Bis(ethylcyclopentadienyl)ruthenium adsorbed on a full inhibitor layer of butanethiol (bound by BuSH → C4H9* + S* + ½ H2; 2.7 per nm²), less one molecule per cell, on bare W(110) surface (1.48 nm² supercell) was studied in transition-state theory on r2SCAN+rVV10 (remark: not checked against measurements; with estimated vibrations), where its Arrhenius parameter Ea of molecular desorption at 250 °C equals 1.81 eV, its log10 of the pre-exponential for desorption of the adsorbed molecule without reaction, in s⁻¹, at 250 °C equals 18.7, its log10 of the first-order rate constant for molecular desorption in s⁻¹ at 150 °C equals -2.9, its log10 of the first-order rate constant for molecular desorption in s⁻¹ at 250 °C equals 1.3 and its log10 of the first-order rate constant for molecular desorption in s⁻¹ at 350 °C equals 4.1. Bis(ethylcyclopentadienyl)ruthenium adsorbed on a full inhibitor layer of (dimethylamino)trimethylsilane (bound by SiMe3(NMe2) + H* → SiC3H9* + C2H7N; 0.7 per nm²) on methylated a-SiO2 (SiOCH model) with 2.8 Si-CH3 and 1.4 OH per nm² (1.45 nm² supercell) was studied in transition-state theory on HSE06-D3(BJ)//r2SCAN+rVV10 (remark: not checked against measurements; one patch of a glass that a learned potential made; the slab may have a lower form; with estimated vibrations), where its Arrhenius parameter Ea of molecular desorption at 250 °C equals 0.71 eV, its log10 of the first-order rate constant for molecular desorption in s⁻¹ at 150 °C equals 9.7, its log10 of the first-order rate constant for molecular desorption in s⁻¹ at 250 °C equals 11.4 and its log10 of the first-order rate constant for molecular desorption in s⁻¹ at 350 °C equals 12.5. Within transition-state theory on rev-vdW-DF2//r2SCAN+rVV10, MoCl5 adsorbed on a full inhibitor layer of butanethiol (bound by BuSH + OH* → C4H9S* + H2O; 2.7 per nm²), less one molecule per cell, on amorphous TiO2 surface with an OH density of 4.1 nm⁻² (1.46 nm² supercell) (remark: not checked against measurements; one patch of a glass that a learned potential made; with estimated vibrations) is found to have an Arrhenius parameter Ea of molecular desorption at 400 °C of 1.55 eV, a log10 of the first-order rate constant for molecular desorption in s⁻¹ at 250 °C of 3.6, a log10 of the first-order rate constant for molecular desorption in s⁻¹ at 400 °C of 7.0 and a log10 of the first-order rate constant for molecular desorption in s⁻¹ at 550 °C of 9.1. Within transition-state theory on HSE06-D3(BJ)//r2SCAN+rVV10, RuO4 adsorbed on amorphous Ta2O5 surface with an OH density of 4.7 nm⁻² (1.27 nm² supercell) (remark: not checked against measurements; one patch of a glass that a learned potential made; the slab has a lower form) is found to have an Arrhenius parameter Ea of molecular desorption at 250 °C of 0.73 eV, a log10 of the first-order rate constant for molecular desorption in s⁻¹ at 150 °C of 7.0, a log10 of the first-order rate constant for molecular desorption in s⁻¹ at 250 °C of 8.7, a log10 of the first-order rate constant for molecular desorption in s⁻¹ at 350 °C of 9.8 and a log10 of the first-order rate constant for molecular desorption in s⁻¹ at 450 °C of 10.6. Within transition-state theory on HSE06-D3(BJ)//r2SCAN+rVV10, bis(ethylcyclopentadienyl)ruthenium adsorbed on a full inhibitor layer of aniline (bound by aniline + OH* → C6H6N* + H2O; 4.5 per nm²), less one molecule per cell, on amorphous Al2O3 surface with an OH density of 7.2 nm⁻² (1.11 nm² supercell) (remark: not checked against measurements; crowded by its periodic images; one patch of a glass that a learned potential made; the slab has a lower form; with estimated vibrations) is found to have an Arrhenius parameter Ea of molecular desorption at 250 °C of 0.68 eV, a log10 of the first-order rate constant for molecular desorption in s⁻¹ at 150 °C of 10.1, a log10 of the first-order rate constant for molecular desorption in s⁻¹ at 250 °C of 11.7 and a log10 of the first-order rate constant for molecular desorption in s⁻¹ at 350 °C of 12.7. Within transition-state theory on ωB97M-V//r2SCAN+rVV10, H2 adsorbed on a full inhibitor layer of acetic acid (bound by AcOH + NH2* → C2H3O2* + NH3; 4.3 per nm²) on a-Si3N4 surface bearing 4.3 NH2 groups and 4.3 NH groups per nm² (1.16 nm² supercell) (remark: r2SCAN+rVV10 missed its lab check on layers' densities and losses; one patch of a glass that a learned potential made; the slab has a lower form) is found to have an Arrhenius parameter Ea of molecular desorption at 250 °C of 0.02 eV, a log10 of the first-order rate constant for molecular desorption in s⁻¹ at 150 °C of 12.3, a log10 of the first-order rate constant for molecular desorption in s⁻¹ at 250 °C of 12.4, a log10 of the first-order rate constant for molecular desorption in s⁻¹ at 350 °C of 12.4 and a log10 of the first-order rate constant for molecular desorption in s⁻¹ at 450 °C of 12.4. MoO2Cl2 adsorbed on a full inhibitor layer of thiophene (bound by thiophene → C4H3S* + ½ H2; 3.9 per nm²), less one molecule per cell, on clean TiN(100) (1.78 nm² supercell) was studied in transition-state theory on r2SCAN+rVV10 (remark: not checked against measurements; its electronic state is in doubt; with estimated vibrations), where its Arrhenius parameter Ea of molecular desorption at 400 °C equals 4.21 eV, its log10 of the pre-exponential for desorption of the adsorbed molecule without reaction, in s⁻¹, at 400 °C equals 19.1, its log10 of the first-order rate constant for molecular desorption in s⁻¹ at 250 °C equals -21.5, its log10 of the first-order rate constant for molecular desorption in s⁻¹ at 400 °C equals -12.4 and its log10 of the first-order rate constant for molecular desorption in s⁻¹ at 550 °C equals -6.7. Within transition-state theory on rev-vdW-DF2//r2SCAN+rVV10, bis(ethylcyclopentadienyl)ruthenium adsorbed on a full inhibitor layer of butanethiol (bound by BuSH + OH* → C4H9S* + H2O; 3.3 per nm²) on amorphous HfO2 surface with an OH density of 6.7 nm⁻² (1.19 nm² supercell) (remark: not checked against measurements; one patch of a glass that a learned potential made; with estimated vibrations) is found to have an Arrhenius parameter Ea of molecular desorption at 250 °C of 0.58 eV, a log10 of the first-order rate constant for molecular desorption in s⁻¹ at 150 °C of 11.3 and a log10 of the first-order rate constant for molecular desorption in s⁻¹ at 250 °C of 12.6.